DFT results

compound, space group, functional, volume [Å³ per atom]
rhombohedral HfTi3CN3, No. 160, DFT (PBEsol), 10